When WNbC2 (Pmm2) is calculated with DFT-r2SCAN, the volume per atom is 11.0 Å³ per atom.
When InCu (P6_3/mmc) (under 10 GPa) is calculated with AM05, the volume per atom is 16.7 Å³ per atom.